crystal, symmetry, experiment, functional, result
K2HgSnTe4, I-42m, -, r2SCAN, density 5.36 g/cm³; energy above competing phases -15 meV/atom; cohesive energy 2.51 eV/atom
Mg2SiO4, P-3m1, "Mg2SiO4 (olivine, Pnma): density 3.22 g/cm³", r2SCAN, density 3.20 g/cm³; energy above competing phases 66 meV/atom; cohesive energy 5.79 eV/atom
Bi12O16(AsO4), I23, -, r2SCAN, density 8.90 g/cm³; energy above competing phases 20 meV/atom; cohesive energy 3.94 eV/atom; states at Fermi level 0.17 per eV per atom
KSmGeSe4, P21, KSmGeSe4 (monoclinic): density 4.76 g/cm³ (calculated from X-ray cell), r2SCAN, density 4.64 g/cm³; energy above competing phases -23 meV/atom
BiAuO2, C2/c, -, r2SCAN, density 8.47 g/cm³; energy above competing phases 144 meV/atom; cohesive energy 3.57 eV/atom
Na2Sn2Se5, Pbca, -, r2SCAN, density 4.33 g/cm³; energy above competing phases 16 meV/atom; cohesive energy 3.12 eV/atom
SrCu2S2, I41/amd, -, r2SCAN, density 4.19 g/cm³; energy above competing phases 42 meV/atom; cohesive energy 4.18 eV/atom
MnNi4, I4/m, -, r2SCAN, density 8.66 g/cm³; energy above competing phases 54 meV/atom; cohesive energy 4.48 eV/atom; states at Fermi level 0.73 per eV per atom